Computed values

According to DFT-r2SCAN, MoPt2-type WPt$_2$ has an atomic volume of 15.2 Å³ per atom.

According to r²SCAN+rVV10, a Rb$_3$PS$_4$(111) slab (space group Pnma, no. 62) has a specific surface energy of 0.32 J m-2.

According to r²SCAN+rVV10, ScRhIn (space group P$\bar{6}$2m, no. 189) has a G of 37 GPa and a Young's modulus of 100 GPa.

As measured, Ta2B (I4/mcm) has a density of 15.2 g/cm³ (tetragonal). According to DFT-r2SCAN, Ta2B (space group I4/mcm) has a density of 15.20 g/cm³, an energy above the convex hull of competing phases of 33 meV/atom, a cohesive energy of 7.95 eV atom⁻¹ and a density of states at the Fermi level of 0.44 per eV per atom.

At the DFT-r2SCAN level, YCo$_2$Ge$_2$ (space group I4/mmm, no. 139) shows a maximum local magnetic moment of 0.92 μB, a volume magnetization μ$_{0M}$ of 0.00 T, a magnitude of the spin polarization at the Fermi level of 0.00 % and a FM stabilisation energy against the most favourable competing order of -30 meV per magnetic atom.

According to r²SCAN+rVV10, Cu3SbSe4 (space group I-42m) has a crystal elongation from the Wulff construction of 1, a flatness of the equilibrium crystal shape of 1.05, an area fraction of the dominant facet family in the Wulff shape of 50 %, a Wulff-averaged surface energy of 0.445 J m-2, a formation energy of a 5-nanometer particle of -0.137 eV atom⁻¹ and a Wulff shape sphericity Ψ of 0.94.

At the DFT-r2SCAN level, the (010) surface of Ag2CdSiS4 (space group Pmn21) shows a specific surface energy of 0.22 J m-2.

According to derived from a search for surface states (r²SCAN+rVV10), BaGa2As2 (space group P21/c) (remark: may differ on a face or cut of like energy) has a semilocal E$_g$(surface)/E$_g$(bulk) of 79 %.

At the DFT-r2SCAN level, an Ag$_3$SnTe$_3$(2$\bar{1}$$\bar{1}$3) slab (space group R$\bar{3}$, no. 148) shows a work function Φ of 5.04 eV.

According to HISS, Ga$_3$SiCN$_3$ (space group Pmn2$_1$, no. 31) has a theoretical E$_g$ (HISS) of 4.24 eV and a theoretical E$_g$^dir − E$_g$ (HISS) of 0.00 eV.

At the HSEsol level, BaY$_2$PdO$_5$ (space group P4/mbm, no. 127) shows a total magnetic moment per atom of 0.00 μ_B/atom.

According to DFT-r2SCAN, Ag$_4$Hg$_3$Sn$_2$Se$_9$ (space group P1, no. 1) has a theoretical smallest direct gap of 0.36 eV.

According to r²SCAN+rVV10, a Mg$_2$ZnSe$_2$S(110) slab (space group Cmc2$_1$, no. 36) has a valence band maximum below the vacuum level of 6.51 eV.

At the DFT-r2SCAN level, a BiHg$_8$Cd$_7$O$_{16}$(20$\bar{1}$) slab (space group C2/m, no. 12) shows a specific surface energy of 0.41 J m-2.

According to DFT-r2SCAN, phi-AgIn$_2$ (space group I4/mcm, no. 140) has an average energy of a set of vacancies of 0.56 eV.

According to DFT-r2SCAN, Ta$_3$AlC (space group Cmcm, no. 63) has an enthalpy of formation of -0.52 eV atom⁻¹.

At the r²SCAN+U level, Ca$_2$V$_3$O$_8$ (space group C2/m, no. 12) shows an atomic volume of 12.0 Å³ per atom.

At the DFT-r2SCAN level, Hf$_3$SnO$_8$ (space group P$\bar{1}$, no. 2) shows a density of 9.31 g/cm³, an energy above the convex hull of competing phases of 41 meV/atom and a cohesive energy of 7.03 eV atom⁻¹.

At the DFT-r2SCAN level, CaAg$_6$Ga$_2$ (space group P4/mmm, no. 123) shows a compression modulus of 81 GPa.

According to DFT-r2SCAN, YRu$_3$Si$_2$ (space group P6/mmm, no. 191) (remark: the magnetic order is undecided) has a total magnetic moment per atom of 0.16 μ_B/atom.

At the r²SCAN+rVV10 level, a columbite MgNb$_2$O$_6$(310) slab shows a specific surface energy of 1.44 J m-2.

According to DFT-HSE06, ilmenite-type KSbO$_3$ has a theoretical smallest direct gap of 4.91 eV, a theoretical fundamental gap including spin–orbit effects of 4.70 eV, a density of 4.49 g/cm³ and an energy above the convex hull of competing phases of -82 meV/atom.

At the DFT-HSE06 level, CsSc$_2$Br$_6$ (space group C2/m, no. 12) shows a theoretical band gap of 1.58 eV.

At the r²SCAN+U level, NiPtO$_2$ (space group R$\bar{3}$m, no. 166) shows a total magnetic moment per atom of 0.26 μ_B/atom.